DFT results

compound  symmetry  theory  remark  Δρ_0 per at.% excess Y, Y_Al antisite-compensated, dilute limit [μΩ cm]
Al2Y  Fd-3m  r2SCAN + defect scattering theory  not checked against measurements; this defect holds the excess only above a site fraction of about 1e-12 at 400 °C  52.0